crystal; case; theory; remark; result
Ga-doped Si3Ge (P-4m2, 1.04% of Si sites substituted, 3.8×10²⁰ cm⁻³); ordered alloy, periodic array of neutral dopants, site beside 2 Si and 2 Ge, at the undoped r2SCAN lattice, site symmetry mm2, no spin-orbit coupling; TASK on r2SCAN geometries; "not checked against measurements; another form is close in energy, and other methods may prefer it"; impurity scattering potential for holes (rms matrix element times cell volume) at q = 0.49 Å⁻¹ and 0.25 eV from the valence band edge 59 eV Å³
reaction AsFCl2⁺(g) → AsCl2(g) + F⁺(g); -; ωB97M-V//ωB97X-D3(BJ); not checked against measurements; reaction energy for dissociation at 0 K 11.11 eV